DFT results

* trigonal Ta$_{4}$MoSi$_{3}$C$_{8}$ (P3m1, No. 156), neutral silicon vacancy ($\mathrm{V_{Si}}$) (site 2 of 3), 48-atom cell, from the pure elements: vdW-DF3-opt1 (remark: doubtful: it includes the strain energy of another functional's geometry) E$_{form}$ 3.5 eV
* tetragonal Cs$_{2}$RuO$_{2}$Cl$_{4}$(100) surface (I4/mmm, No. 139), 14.5 Å film: PBEsol surface energy per unit area 0.1 J m⁻²
* tetragonal Ti-Ru-Au compound Ti$_{2}$RuAu (P4/mmm, No. 123), hafnium-on-titanium substitution ($\mathrm{Hf_{Ti}}$), 1 in 16: rev-vdW-DF2 DOS within ~0.4 eV of E$_{F}$ 0.915 states/eV per atom
* monoclinic B$_{4}$Si$_{4}$Ge$_{4}$As$_{3}$P (P2, No. 3): PBEsol heat of formation 0.0 eV/atom
* trigonal Mg-In-Sn compound MgIn$_{6}$Sn$_{2}$(10$\bar{1}$1) surface (P$\bar{3}$m1, No. 164), 8.2 Å film: LDA surface energy per unit area 0.5 J m⁻²
* orthorhombic titanium iridium germanide TiIrGe(010) surface (Pnma, No. 62), 5.9 Å film: r2SCAN work function 4.4 eV
* monoclinic In$_{3}$GaPAs$_{3}$(010) surface (Cm, No. 8), 6.3 Å film: HSEsol calculated bandgap energy 1.0 eV
* tetragonal GaAl$_{4}$As$_{4}$Sb(100) surface (I$\bar{4}$m2, No. 119), 8.2 Å film: r2SCAN electron affinity (EA) 4.1 eV
* monoclinic Sb$_{2}$STe$_{2}$ (P2/m, No. 10), free-standing 2D crystal, 3 layers: r²SCAN+D3(BJ) calculated min. direct gap 0.363 eV
* MoO$_{2}$Cl$_{2}$, nitrogen-on-oxygen substitution ($\mathrm{N_{O}}$) (site 2 of 2) in a sheet, 25% N: HSE06 electron affinity (EA) 8.1 eV
* AuInSn (P63mc), neutral Au vacancy, 24-atom cell, from the pure elements: r2SCAN E$_{form}$ 0.6 eV
* CeAl, (110) film, about 9 Å thick, with Y for the outermost Ce: PBEsol+SOC work function 3.2 eV
* trigonal vanadium tantalum niobium carbide VTaNbC$_{3}$ (P3m1, No. 156): HSEsol DOS within ~0.4 eV of E$_{F}$ 0.302 states/eV per atom
* ScTeI (Pmmn), sheet, 2 layers: r²SCAN+D3(BJ) calculated bandgap energy 1.0 eV
* monoclinic magnesium carbide Mg$_{2}$C$_{3}$(010) surface (C2/m, No. 12), 11.6 Å film: N12 surface energy per unit area 0.7 J m⁻²
* chalcopyrite CuAlSe2 (I-42d), Pd substituting for Cu, 1 in 16: PBEsol (remark: doubtful: the moment doesn't fit the electron count, so bands are partly filled on this k-mesh) total magnetic moment per cell 0.773 μ_B, maximum site-projected spin moment 0.291 μ_B